First-principles data

Compound	Case	Theory	Remark	Result
isolated slab with 7 metal-atom layers built from bulk non-polar Pbcn HfO2 in the (011) orientation	indexed on a 4.9 × 5.7 × 5.2 Å cell, bare	r²SCAN on r²SCAN+rVV10 geometries	not checked against measurements	surface energy σ (mean of both faces) 1.85 J/m²; ΔE vs. bulk monoclinic (P21/c) 716.2 meV per cation; polymorph energy of the bulk from which the slab was cut, measured from the monoclinic (P21/c) bulk 92.7 meV per cation; magnitude of the vacuum potential step across the slab 0.00 eV
unsupported 6-cation-layer (100) slab cleaved from ferroelectric o-ZrO2 (Pca21)	polar axis c, with 3 H2O taken up on each face per 26 Å² cell	one-shot HSE06 on r²SCAN+rVV10 orbitals and geometries	the same calculation in r2SCAN+rVV10 missed its lab check	surface energy σ (mean of both faces, relative to the crystal and free H2O at 0 K) -0.30 J/m²; binding energy per adsorbed H2O relative to the pristine film (negative for favorable binding) -0.894 eV